CH<sub>2</sub>OH on (CH<sub>3</sub>)<sub>3</sub>CN/Mo(110) at a precoverage of 2.9 (CH<sub>3</sub>)<sub>3</sub>CN/nm², simulation cell of 1.75 nm² in the surface plane by rev-vdW-DF2 (remark: this method missed its lab check on clean surfaces; the clean surface's cell may differ in width) → adsorption energy difference from the bare surface (positive if weaker) 0.27 eV